Calculated properties

interstitial C inside the layer in free-standing monolayer 2H-MoS2 by r2SCAN+rVV10 (remark: the same atoms are lower as another defect; not checked against measurements) → binding energy of the free neutral atom to the sheet (positive if bound) 2.76 eV
β-silicon nitride [P6_3/m], substitutional Pt on the Si site (PtSi), charge 0, atom: N with 3 Si at 1.78 to 1.81 Å and 1 Pt at 2.45 Å, 2.5 Å from the defect by HSE06 ΔSCF on r2SCAN geometries (remark: such values missed their lab check) → N 1s core-level shift relative to the same site in the perfect crystal 1.00 eV, N 1s core-level binding energy shift relative to the average over N sites in the perfect crystal 1.11 eV
4H-silicon carbide, O–vacancy complex (OC–VSi), 4H polytype, charge -1, spin 1/2, on the hexagonal site of C and the quasi-cubic site of Si, about C1 symmetry, nucleus: Si with 4 C at 1.83 to 1.91 Å, 1.83 Å from the atom with the most spin by r2SCAN on HSE06 geometries → Voronoi spin population of the atom 0.001 electrons
aqueous-phase [TiF2(OH)3(H2O)]−, octahedral structure, 2S + 1 = 1 by ωB97M-V/SMD//B3LYP-D4 with 12 explicit outer waters → sum of IAO charges on the outer-shell water molecules -0.20 e